First-principles data

amorphous ternary oxide containing indium and zinc in a mole ratio of 5 to 1, O atom (bonded to 3 In and 1 Zn; 2.78 Å from the defect) at an O vacancy holding one H (charge +1; as H on metal; the missing O was bonded to 3 In and 1 Zn; nearest metals In at 2.0 Å, Zn at 2.5 Å, In at 2.6 Å, In at 2.8 Å and In at 3.0 Å) by r2SCAN (remark: such values missed their lab check; a learned potential made the glass) → ¹⁷O NMR quadrupolar coupling parameter C_Q 4.04 MHz, quadrupolar asymmetry parameter ηQ 0.23
neutral Ti atom interacting with a neutral Se atom in vacuum, lowest-energy state found, separate α and β spatial orbitals by scalar-relativistic LDA (remark: unlike r2SCAN's) → twice the total spin projection (2S_z) at 1.1 Å 2, twice the total spin projection (2S_z) at 1.4 Å 0.00, twice the total spin projection (2S_z) at 1.5 Å 0.00, twice the total spin projection (2S_z) at 1.6 Å 0.00
gaseous HfF3(NH3), name: amminetrifluorohafnium by binary-encounter-Bethe (BEB) theory on Hartree-Fock orbitals with an ωB97M-V threshold (remark: not checked against measurements; Hartree-Fock's electronic state may differ from DFT's) → electron-impact total ionization cross section (TICS) at 50 eV 7.90 Å², electron-impact total ionization cross section (TICS) at 70 eV 9.00 Å², electron-impact total ionization cross section (TICS) at 100 eV 9.37 Å², electron-impact total ionization cross section (TICS) at 200 eV 8.26 Å², electron-impact total ionization cross section (TICS) at 500 eV 5.31 Å², electron-impact total ionization cross section (TICS) at 1000 eV 3.34 Å²
amorphous mixed oxide of indium, gallium and zinc in the atomic proportions 1:4:1, O atom (bonded to 1 Ga and 3 Zn; 3.51 Å from the defect) at an O vacancy holding one H (charge -1; as H on metal; the missing O was bonded to 3 Ga; nearest metals Ga at 1.8 Å, Ga at 2.0 Å, Ga at 2.3 Å, In at 2.8 Å and Ga at 2.9 Å) by r2SCAN (remark: not checked against measurements; a learned potential made the glass; metals trap two of the electrons, and in HSE06 such forms are almost never as stable as charge +1; includes a lasting rearrangement of the glass; without the cell's charged background, about 0.2 eV higher per unit of positive charge; with the core hole its sign may differ) → initial-state contribution to the O 1s binding energy shift from the average over O atoms in the defect-free film -0.07 eV, initial-state ΔBE(O 1s) vs. the same atom without the defect -0.10 eV
layered hexagonal phase of Zn0.67Mg0.33O with a beryllium cation fraction of 8.33%, constrained to stay flat, fully relaxed Zn28Mg16Be4O48 supercell, one special quasi-random structure by r²SCAN+rVV10 (remark: not checked against measurements) → unit-cell parameter a 3.370 Å, c lattice parameter 4.388 Å
amorphous SiO2 with 4.1 OH per nm², Mo(CO)6 adsorbed on a full inhibitor layer of trimethoxy(propyl)silane (bound by Si(nPr)(OMe)3 + H* → SiC5H13O2* + CH4O; 2.8 per nm²), 1.45 nm² cell by r²SCAN+rVV10 (remark: not checked against measurements; one patch of a glass that a learned potential made; the slab has a lower form) → energy of molecular adsorption, with negative values meaning bound -0.47 eV
tetragonal (P42/nmc) ZrO2 with Ti on 12.5% of the cation sites, clamped to the polar phase's (111) plane at 0% biaxial strain, in its own lowest orientation, one quasi-random Zr28Ti4O64 cell by r²SCAN+rVV10 (remark: this method missed its lab check; the tetragonal cell is distorted, and is tetragonal only on average) → mean static k value at fixed strain 48.9, static εzz at fixed strain, z along the film normal and the fourfold axis at about 55° to z 49.1, lowest principal static dielectric constant at constant strain 19.2, ε2^S (static, ε1^S ≤ ε2^S ≤ ε3^S, principal values) 61.1, largest principal low-frequency dielectric constant, clamped (fixed strain) 66.4
Si–N bond cleavage by F⁻ in the silicon nitride cluster model Si(NHSiH3)2F-NHSiH3 in aqueous solution, extra explicit waters: 3, etchant: 1 M, mechanism: associative by ωB97M-V/SMD//B3LYP-D4 (remark: this method missed its lab check; ωB97M-V's Si-N barriers are far below those from measured etch rates) → contribution of the gas-phase electronic energy to Δ‡G at T = 25 °C -72.2 kJ/mol, continuum solvation contribution to ΔG‡ at 25 °C 67.8 kJ/mol, zero-point vibrational energy (ZPVE) contribution to the Gibbs energy of activation at 25 °C 16.2 kJ/mol, ΔH_therm contribution to ΔG‡(25 °C) -5.9 kJ/mol, −TΔ‡S (25 °C) 70.6 kJ/mol
wurtzite GaN co-doped with Zn (4.17% of cation sites) and Ta (2.08% of cation sites), unstressed, one Ga45Zn2TaN48 SQS, uniform polarity inversion across the flat-layer hexagonal state by PBEsol (remark: the same calculation in r2SCAN+rVV10 missed its lab check; real films switch at far lower fields) → theoretical intrinsic coercivity from the steepest slope of the polarization-reversal path, forward 35.4 MV/cm, Ec,int from the path's maximum slope, backward direction 35.4 MV/cm
hydroxylated m-ZrO2(-111) with 4.5 bridging OH/nm², MoCl5 adsorbed, 1.33 nm² supercell by ωB97M-V//r²SCAN+rVV10 (remark: not checked against measurements; includes a rearrangement of the surface) → energy of molecular adsorption, with negative values meaning bound -3.63 eV
PdTiGe (P-62m), structure optimized with r2SCAN by r²SCAN+SOC + Boltzmann transport with a constant mean free path (remark: the same calculation in r2SCAN missed its lab check; the mean Hall coefficient's sign depends on the scattering that is assumed) → 295 K ordinary Hall coeff. (low field, B along a, − for electrons, + for holes) -4.50 ×10⁻¹⁰ m³/C, 295 K low-field ordinary Hall coefficient (B along c, electrons negative, holes positive) 2.95 ×10⁻¹⁰ m³/C, directionally averaged low-field Hall coefficient R0 at T = 295 K -2.02 ×10⁻¹⁰ m³/C
OH adsorbed on bare Mo(110), coverage 0.89 per nm², intact by rev-vdW-DF2 (remark: the same calculation in r2SCAN+rVV10 missed its lab check) → Ead (negative values indicate attraction to the surface) -4.51 eV
a stack of amorphous Al2O3 on amorphous InGaZnO4, interface 1 by HSE06 (remark: one small model of the interface; this method missed its lab check) → EV(a-InGaZnO4) − EV(a-Al2O3) -0.39 eV, E_CBM(a-Al2O3) − E_CBM(a-InGaZnO4) 3.20 eV
amorphous InGaZnO4 (cooled at 3 K/ps), O atom (bonded to 1 In, 2 Ga and 1 Zn at 1.93 to 2.40 Å), defect-free, quenched sample 4 by r²SCAN with semicore states (remark: such values missed their lab check; a learned potential made the glass) → ¹⁷O NMR quadrupolar coupling parameter C_Q -2.67 MHz
Si(100)-(2×1):H with one H per dimer atom, reaction Si-H* + AcOH → Si-OAc* + H2 (AcOH = acetic acid), 1.18 nm² supercell by rev-vdW-DF2//r²SCAN+rVV10 (remark: r2SCAN+rVV10 missed its lab check on barriers) → activation energy Ea referenced to the adsorbed state 1.06 eV, TS energy relative to separated reactants 0.73 eV
InGaZnO4 (R3m) with Sn on 25% of the In sites (3.1×10²¹ cm⁻³), crystal with Ga and Zn in separate layers, periodic array of neutral dopants, at the undoped r2SCAN lattice, no spin-orbit coupling by LAK on r²SCAN geometries (remark: the same calculation in HSE06 missed its lab check; the Fermi level is uncertain) → Fermi level relative to the valence band maximum 3.658 eV, blue shift of the absorption edge 1.685 eV